{"formula": "PdAuCu₆", "sg": "Fm3̄m", "xc": "PET-OMAD-S (machine-learned potential)", "transverse speed of sound in a polycrystal [km/s]": 2.208, "elastic Debye temperature [K]": 318.5}